First-principles data

PBEsol run on HfRhGe (P-62m), (10-10) surface, 5.7 Å film finished: electronic DOS in a window of about ±0.2 eV centered on the Fermi energy = 0.714 states/eV per atom
PBEsol run on Cd2HgSeTe2 (P3m1) finished: stiffness matrix element C33 = 71.12 GPa, stiffness matrix element C44 = 12.18 GPa, Poisson's ratio νH in the Hill approximation = 0.357
PBEsol run on LaNiAgSi2 (P4/nmm) finished: calculated band gap = 0.0 eV
r²SCAN run on KH3Cu2P2O8F2 (C2/m) finished: lattice parameter a = 9.084 Å, b-axis lattice constant = 6.351 Å, cell length c = 7.826 Å
optB88-vdW run on orthorhombic CsGaBr₄ (Pnma, orthorhombic), neutral gallium monovacancy, 24-atom cell, from the pure elements (remark: doubtful: it includes the strain energy of another functional's geometry) finished: E_form = 4.9 eV
PBEsol run on rhombohedral W₅Mo₃ (R32, rhombohedral), neutral molybdenum monovacancy, 32-atom cell finished: electronic DOS in a window of about ±0.4 eV centered on the Fermi energy = 0.589 states/eV per atom
PBEsol run on hexagonal Au₂Sb (P6₃/mmc, hexagonal) finished: volume = 21 Å^3/atom
PBEsol run on trigonal RuCo₂Ag (P3m1, trigonal), (11-20) face, 6.6 Å film finished: net magnetization = 0.8 μB/atom
HSE06 run on cubic MgScRhZn (F-43m, cubic), (110) face, 9.0 Å film finished: electron work function = 3.5 eV
LDA run on La8Ge3AsTe4 (R-3m), neutral Te vacancy (site 1 of 2), 32-atom cell, from the pure elements (remark: doubtful: it includes the strain energy of another functional's geometry) finished: E_form = 4.4 eV
r2SCAN+D3(BJ) run on monoclinic GaGeSe (C2/m, monoclinic) finished: bulk modulus K = 37 GPa
r2SCAN+SOC run on hexagonal Hf₆PtSe₂ (P-62m, hexagonal), (10-10) face, 12.8 Å film finished: electron work function = 3.8 eV